With r²SCAN on HSE06 geometries, we obtain for the Hᵢ–C_O complex in m-ZrO₂ (charge 0, spin 1/2, on the O site with 3 Zr at a mean 2.09 Å, about C1 symmetry, nucleus: Zr with 6 O at 2.10 to 2.24 Å, 1 C at 2.21 Å and 1 H at 2.25 Å, 2.21 Å from the atom with the most spin) (remark: this charge is never the stable one; the isotropic part is numerically unsure by about 3 MHz; the isotropic part lacks core polarization; in a test radical the isotropic part was over 25% off the all-electron value) an isotropic ⁹¹Zr hyperfine coupling a of -17.7 MHz.